## Ti₄SiCN [Cmc2₁]
GFN1-xTB (tight binding) results
remark: doubtful: it includes the strain energy of another functional's geometry
energy of mixing from Ti4SiN2 and Ti4SiC2 in the Cmcm structure: -15.15 meV/atom